DFT results

Calculations on the reaction Ir(cyclo[CCH2CH2CHCHCH2CH2CH])(EtCp)* → Ir(EtCp)* + cyclo[CCH2CH2CHCHCH2CH2CH]* on Si-terminated IrSi(011) (axes b < a < c) with harmonic transition-state theory on rev-vdW-DF2 (remark: this method missed its lab check on barriers; the path may rise further; the barrier may be far too high, as the path may not begin at the reactant's lowest pose; only an estimate, as no saddle converged) yield a log10 k_fwd (s⁻¹) at 200 °C of -2.0, a log10 k_fwd (s⁻¹) at 300 °C of 1.0, a log10 k_fwd (s⁻¹) at 400 °C of 3.1 and a common logarithm of the rate constant of the back reaction in s⁻¹ per site, at 300 °C and unit coverages of -6.7.
Calculations on SiH2OH* → SiH2* + OH* on Mo(111) with harmonic transition-state theory on rev-vdW-DF2 (remark: this method missed its lab check on barriers) yield a log10 k_fwd (s⁻¹) at 200 °C of 7.6, a log10 k_fwd (s⁻¹) at 300 °C of 8.7, a log10 k_fwd (s⁻¹) at 400 °C of 9.4 and a common logarithm of the rate constant of the back reaction in s⁻¹ per site, at 300 °C and unit coverages of 6.9.
Calculations on the reaction CH2C* → CH2* + C* on Al/Co-terminated CoAl(110) with harmonic transition-state theory on rev-vdW-DF2 (remark: this method missed its lab check on barriers) yield a log10 k_fwd (s⁻¹) at 200 °C of -7.7, a log10 k_fwd (s⁻¹) at 300 °C of -4.1 and a log10 k_fwd (s⁻¹) at 400 °C of -1.6.
With harmonic transition-state theory on r2SCAN+rVV10//rev-vdW-DF2, we obtain for the CH3C(O)2CHC(CH3)O* + O* → CH3C(O)2CHC(CH2)O* + OH* step on the (211) surface of Rh (remark: the same calculation in rev-vdW-DF2 missed its lab check on barriers; the slab's lower magnetic state isn't used) a log10 of the forward rate constant in s⁻¹ at 200 °C, per site at unit coverages of 2.1, a log10 of the forward rate constant in s⁻¹ at 300 °C, per site at unit coverages of 3.9, a log10 of the forward rate constant in s⁻¹ at 400 °C, per site at unit coverages of 5.1 and a common logarithm of the rate constant of the back reaction in s⁻¹ per site, at 300 °C and unit coverages of -1.7.
With harmonic transition-state theory on r2SCAN+rVV10//rev-vdW-DF2, we obtain for the reaction CO2* → CO* + O* on Ir(211) (remark: the same calculation in rev-vdW-DF2 missed its lab check on barriers) a log10 k_fwd (s⁻¹) at 200 °C of 8.4, a log10 k_fwd (s⁻¹) at 300 °C of 9.1, a log10 k_fwd (s⁻¹) at 400 °C of 9.6, a common logarithm of the rate constant of the back reaction in s⁻¹ per site, at 300 °C and unit coverages of -3.6 and a reactive sticking coefficient at 300 °C (log10) of -0.2.
With harmonic transition-state theory on optB88-vdW//rev-vdW-DF2, we obtain for the reaction SiH3I* → SiH3* + I* on Si-terminated ZrSi2(021) (axes c < a < b) (remark: the same calculation in rev-vdW-DF2 missed its lab check on barriers) a log10 k_fwd (s⁻¹) at 200 °C of 11.9, a log10 k_fwd (s⁻¹) at 300 °C of 12.0, a log10 k_fwd (s⁻¹) at 400 °C of 12.0, a common logarithm of the rate constant of the back reaction in s⁻¹ per site, at 300 °C and unit coverages of -3.0 and a reactive sticking coefficient at 300 °C (log10) of -0.1.
With harmonic transition-state theory on rev-vdW-DF2, we obtain for dissociation of adsorbed HCN into CN* and H* on Si-terminated t-WSi2(112) (tetragonal) (remark: this method missed its lab check on barriers; the surface itself rearranges) a log10 k_fwd (s⁻¹) at 200 °C of 1.1, a log10 k_fwd (s⁻¹) at 300 °C of 3.3 and a log10 k_fwd (s⁻¹) at 400 °C of 4.9.
Calculations on the elementary step CH2C(C)CC* + * → CH2CCC* + C* on Ru(0001) with harmonic transition-state theory on RPBE//rev-vdW-DF2 yield a log10 k_fwd (s⁻¹) at 200 °C of 2.7, a log10 k_fwd (s⁻¹) at 300 °C of 4.7, a log10 k_fwd (s⁻¹) at 400 °C of 6.0 and a common logarithm of the rate constant of the back reaction in s⁻¹ per site, at 300 °C and unit coverages of 2.6.
With harmonic transition-state theory on r2SCAN+rVV10//rev-vdW-DF2, we obtain for the reaction of adsorbed TiF4 with adsorbed AlI2 to give adsorbed AlFI2 and adsorbed TiF3 on Al-terminated γ-TiAl(110) (remark: the same calculation in rev-vdW-DF2 missed its lab check on barriers; the slab's lower magnetic state isn't used) a log10 of the forward rate constant in s⁻¹ at 200 °C, per site at unit coverages of 6.2, a log10 of the forward rate constant in s⁻¹ at 300 °C, per site at unit coverages of 7.4 and a log10 of the forward rate constant in s⁻¹ at 400 °C, per site at unit coverages of 8.3.
With harmonic transition-state theory on optB88-vdW//rev-vdW-DF2, we obtain for the bond-breaking step that turns adsorbed CHOH into adsorbed COH plus hydrogen adatom on N/Ti-terminated TiN(100) (remark: the same calculation in rev-vdW-DF2 missed its lab check on barriers) a log10 k_fwd (s⁻¹) at 200 °C of 1.8, a log10 k_fwd (s⁻¹) at 300 °C of 3.9, a log10 k_fwd (s⁻¹) at 400 °C of 5.3 and a common logarithm of the rate constant of the back reaction in s⁻¹ per site, at 300 °C and unit coverages of 10.6.
Calculations on the reaction CH3CCCCH3* → CH3CC* + CH3C* on Al/Ni-terminated NiAl(110) with harmonic transition-state theory on r2SCAN+rVV10//rev-vdW-DF2 (remark: the same calculation in rev-vdW-DF2 missed its lab check on barriers) yield a log10 k_fwd (s⁻¹) at 200 °C of -0.2, a log10 k_fwd (s⁻¹) at 300 °C of 2.2, a log10 k_fwd (s⁻¹) at 400 °C of 3.9 and a common logarithm of the rate constant of the back reaction in s⁻¹ per site, at 300 °C and unit coverages of 3.1.
With harmonic transition-state theory on optB88-vdW//rev-vdW-DF2, we obtain for the surface reaction CNH(a) → CN(a) + H(a) on the N termination of ε-TaN(10-11) (remark: the same calculation in rev-vdW-DF2 missed its lab check on barriers; a much lower path may exist) a log10 k_fwd (s⁻¹) at 200 °C of 3.2, a log10 k_fwd (s⁻¹) at 300 °C of 5.1, a log10 k_fwd (s⁻¹) at 400 °C of 6.4 and a common logarithm of the rate constant of the back reaction in s⁻¹ per site, at 300 °C and unit coverages of -2.4.
Calculations on the W(CH3)F5* + H* → WF5* + CH4* step on the (110) surface of W with harmonic transition-state theory on rev-vdW-DF2 (remark: this method missed its lab check on barriers; only an estimate, as no saddle converged) yield a log10 of the forward rate constant in s⁻¹ at 200 °C, per site at unit coverages of 13.0, a log10 of the forward rate constant in s⁻¹ at 300 °C, per site at unit coverages of 13.1, a log10 of the forward rate constant in s⁻¹ at 400 °C, per site at unit coverages of 13.1 and a common logarithm of the rate constant of the back reaction in s⁻¹ per site, at 300 °C and unit coverages of 4.1.
With harmonic transition-state theory on RPBE//rev-vdW-DF2, we obtain for loss of one Br atom from adsorbed SiBrN(CH3)2 to the surface, forming SiN(CH3)2* and Br*, on Si-terminated NbSi2(10-12) a log10 k_fwd (s⁻¹) at 200 °C of 8.5, a log10 k_fwd (s⁻¹) at 300 °C of 9.4, a log10 k_fwd (s⁻¹) at 400 °C of 10.0 and a common logarithm of the rate constant of the back reaction in s⁻¹ per site, at 300 °C and unit coverages of 1.7.
With harmonic transition-state theory on optB88-vdW//rev-vdW-DF2, we obtain for the dissociation of adsorbed SiCl2I into adsorbed SiCl2 and adsorbed I on the Ru/Si-terminated (110) surface of CsCl-type RuSi (remark: the same calculation in rev-vdW-DF2 missed its lab check on barriers; the saddle has no imaginary mode on a rigid slab) a log10 k_fwd (s⁻¹) at 200 °C of 10.0, a log10 k_fwd (s⁻¹) at 300 °C of 10.5, a log10 k_fwd (s⁻¹) at 400 °C of 10.8 and a common logarithm of the rate constant of the back reaction in s⁻¹ per site, at 300 °C and unit coverages of 9.1.
With harmonic transition-state theory on RPBE//rev-vdW-DF2, we obtain for NiSi2(111), Si-terminated: cyclo[CCCHCHCH]* → CCHCHCHC* a log10 k_fwd (s⁻¹) at 200 °C of -12.7, a log10 k_fwd (s⁻¹) at 300 °C of -8.0 and a log10 k_fwd (s⁻¹) at 400 °C of -4.8.